[r²SCAN+D3(BJ)] C6H12N3OP [R3m], at 8 GPa: computed band gap = 4.47 eV
[SCAN] Hg₆SSeTe₄ [P3m1]: computed band gap = 0.00 eV
[hybrid DFT (HSE06)] Al₈N₂AsP₃Sb₂ [C2], at the lattice parameters of Ga₈N₂AsP₃Sb₂: computed band gap = 1.47 eV
[DFT (LDA)] C₂₈H₁₂F₄N₄O₂S₂ [P1̄], P = 4 GPa: computed band gap = 0.25 eV